monoclinic Nb<sub>4</sub>Ru<sub>5</sub>Co (space group C2/m), (110) slab, film 11.9 angstroms in thickness by DFT (LDA) => density of states within about 0.2 eV of the Fermi level 0.835 states/eV per atom
BaWFeP2 (space group I-4m2) by PBEsol+SOC => density of states within about 0.2 eV of the Fermi level 0.636 states/eV per atom, largest spin moment on one atom 1.844 μB, largest orbital moment on one atom, in size 0.106 μB